Simulation summary

* CaPtIn2 [Cmcm], after r2SCAN structural relaxation, unit cell with a < c < b: r²SCAN + SOC mean Fermi velocity v_F 7.11 ×10⁵ m/s